Compound & Space group & Case & Functional & Remark & Result \\
\hline
ScAl & Pm-3m & Al on Sc's site & RPBE + dilute-defect thermodynamics with r2SCAN vibrations & not checked against measurements & log10 of the equilibrium concentration per lattice site at 400 °C (stoichiometric crystal) -5.6; log10 of the equilibrium concentration per lattice site at 400 °C (0.2 at.% excess Al) -2.7; log10 of the equilibrium concentration per lattice site at 400 °C (0.2 at.% excess Sc) -8.2 \\
a-Si₃N₄ slab terminated by NH₂ (4.3 nm⁻²) and NH (4.3 nm⁻²) & - & reaction NH2* + Hhfac → hfac* + NH3 (Hhfac = hexafluoroacetylacetone (enol)), lateral cell area: 1.16 nm² & optB88-vdW//r2SCAN+rVV10 & r2SCAN+rVV10 missed its lab check on barriers; a lower path may exist; its edge-sharing tetrahedra may be unusually reactive; one patch of a glass that a learned potential made; the slab has a lower form & activation barrier (from the adsorbed state) 0.75 eV; transition-state energy (relative to the separated reactants) -0.21 eV \\